Crystal & Space group & Method & Remark & Result \\
\hline
Ag5F2 & C2/m, no. 12 & DFT (r2SCAN) & elastically unstable & elastic constant (C46) 11.8 GPa \\
Ca3Zn3Al8 & Immm, no. 71 & DFT (r2SCAN) & - & elastic constant (C44) 53.4 GPa; elastic constant (C55) 44.3 GPa; elastic constant (C66) 43.2 GPa \\
CuMgGe2O6 & C2/c & DFT (r2SCAN) & - & elastic constant (C44) 77.4 GPa; elastic constant (C55) 48.1 GPa; elastic constant (C66) 20.4 GPa; elastic constant (C15) 39.8 GPa; elastic constant (C25) 24.9 GPa; elastic constant (C35) 28.8 GPa \\
V3O6(AsO4) & P-4m2 & r²SCAN+rVV10 & - & elastic constant (C11) 232 GPa; elastic constant (C12) 77.2 GPa; elastic constant (C13) 35.1 GPa; elastic constant (C33) 47.7 GPa; elastic constant (C44) 27.0 GPa; elastic constant (C66) 58.9 GPa \\
Ba2Sr8Pd & P-1, no. 2 & DFT (r2SCAN) & - & elastic constant (C24) -0.1 GPa; elastic constant (C25) 0.1 GPa; elastic constant (C26) 0.6 GPa; elastic constant (C34) 0.0 GPa; elastic constant (C35) 0.3 GPa; elastic constant (C36) 2.7 GPa \\
Zr6NiGe2 & P-62m, no. 189 & DFT (r2SCAN) & - & elastic constant (C11) 212 GPa; elastic constant (C12) 79.0 GPa; elastic constant (C13) 91.2 GPa; elastic constant (C33) 173 GPa; elastic constant (C44) 70.7 GPa \\
LiSr4Si4N8F & P4nc, no. 104 & DFT (r2SCAN) & - & elastic constant (C11) 243 GPa; elastic constant (C12) 67.1 GPa; elastic constant (C13) 60.3 GPa; elastic constant (C33) 334 GPa; elastic constant (C44) 76.1 GPa; elastic constant (C66) 87.8 GPa \\
BaFeRuP2 & I-4m2 & DFT (r2SCAN) & - & elastic constant (C11) 154 GPa; elastic constant (C12) 40.7 GPa; elastic constant (C13) 58.3 GPa; elastic constant (C33) 112 GPa; elastic constant (C44) 40.2 GPa; elastic constant (C66) 57.4 GPa \\